Computed values

With r2SCAN+rVV10, we obtain for bis(ethylbenzene)molybdenum adsorbed on bare (111) face of copper (1.48 nm² cell) (remark: crowded by its periodic images; the adsorbed molecule is an ion) a shortest H–Cu distance between the molecule and the surface (H in the molecule, Cu in the surface) of 2.38 Å and an adsorbate net charge from Bader analysis of 0.41 e.